Simulation summary

When a (11-20) slab of In2CO (R3m) (7.4 Å film) is calculated with DFT-r2SCAN, the ionization potential (IP) is 5.0 eV.

Experimentally, CdGa2O4 (Fd-3m) has a formation enthalpy of -324.1 kcal/mol (298 K). We ran DFT-PBE on spinel CdGa2O4 (Fd-3m) and found that its formation energy per atom is -1.6 eV per atom.